{"formula": "bare C54-TiSi2(001)", "case": "surface Ti atom (bonded to 5 Si, and to Cl of the adsorbate; 0.1 Å above the adsorbate-free surface's top heavy atom) beside adsorbed atomic Cl, coverage 0.64 per nm²", "xc": "r2SCAN ΔSCF on r2SCAN+rVV10 geometries", "remark": "its lab check passed, but had no case like this; the thin slab distorts; the surface is metastable, as it has a lower form; includes a rearrangement of the slab; a bond of the surface opens", "core-level Ti 2p3/2 binding-energy shift (relative to the substrate's own line) [eV]": 0.79, "initial-state part of the Ti 2p3/2 shift (relative to the substrate's own line) [eV]": 1.13, "final-state (screening) part of the Ti 2p3/2 shift (relative to the substrate's own line) [eV]": -0.34}